DFT results

PBE0-D3(BJ) on a saddle from the learned potential OrbMol-v2 gives the vapor-phase conversion of WOCl4 and AlI3 into WOCl3I and AlClI2 by exchange of ligands (remark: not checked against measurements; DFT didn't confirm this saddle) a transition-state electronic energy relative to the separated reactants (singlet path) of -19.1 kJ/mol. PBE0-D3(BJ) on a saddle from the learned potential OrbMol-v2 gives the gas-phase oxidative addition Ru(C2H5)Cp(CO) + H2 → RuH2(C2H5)Cp(CO) (remark: not checked against measurements; DFT didn't confirm this saddle) a transition-state electronic energy relative to the separated reactants (singlet path, step 2 of 2) of -54.3 kJ/mol. ωB97M-V on a saddle from the learned potential OrbMol-v2 gives the gas-phase oxidative addition MoCl4 + H2 → MoH2Cl4 (remark: not checked against measurements; DFT didn't confirm this saddle) a transition-state electronic energy relative to the separated reactants (triplet path) of 264.5 kJ/mol. r2SCAN-D4 on a saddle from the learned potential OrbMol-v2 predicts that the gas-phase ligand exchange Ir(C2H4)2Cp + Al(CH3)3 → Ir(C2H4)2(CH3) + Al(CH3)2Cp (remark: not checked against measurements; DFT didn't confirm this saddle) has a transition-state electronic energy relative to the separated reactants (singlet path, step 1 of 2) of 120.0 kJ/mol.